Computed values

| crystal | case | theory | remark | result |
|---|---|---|---|---|
| non-crystalline InGaZnO4 formed by cooling at 270 kelvin per picosecond | O atom (neighbours Ga at 1.87 Å (which has 5 O), Zn at 1.90 Å (4 O), In at 2.05 Å (6 O)), defect-free, quenched sample 5, rearranged to a lower-energy structure, broadened by 1 eV, energy axis aligned to the experimental ZnO peak | r²SCAN with a full core hole | not checked against measurements; a learned potential made the glass | peak cross-section of the O K-edge absorption (1st of 3 peaks) 1.19 Mb; peak cross-section of the O K-edge absorption (2nd of 3 peaks) 0.76 Mb; peak cross-section of the O K-edge absorption (3rd of 3 peaks) 0.66 Mb |
| amorphous In-Ga-O with In:Ga = 2:1 | O atom (neighbours In at 2.06 Å (which has 5 O), In at 2.11 Å (5 O), In at 2.15 Å (5 O)), pristine structure from quench run 6, 1 eV line broadening, absolute energy scale set by the measured peak of ZnO | r²SCAN with half a core hole | not checked against measurements; a learned potential made the glass | peak cross-section of the O K-edge absorption (1st of 2 peaks) 1.19 Mb; peak cross-section of the O K-edge absorption (2nd of 2 peaks) 0.70 Mb |